Calculated properties

MgO$_{2}$Pb, isolated sheet, -1.5% biaxial strain in its plane; GGA-PBEsol; E(ε) − E(0) 5.716 meV atom⁻¹; avg. in-plane σ$_{2D}$ (tension > 0) -1.479 N/m